Ba₂AlSi (Amm2, No. 38), (010) facet / r2SCAN (remark: on (010), N next to Ba, H to Al and Ba) / activation barrier E_a for NH₃(ads) dissociation calculated with the r2SCAN functional 0.64 eV / TS energy for NH₃ bond scission calculated with the r2SCAN meta-GGA -0.134 eV / final-state energy for NH₃ dissociation onto adjacent sites (r2SCAN) -2.01 eV
HfNi₃ (Pmmn, No. 59), (012) facet, without spin polarization / r²SCAN+rVV10 / surface energy γ 2.8 J m-2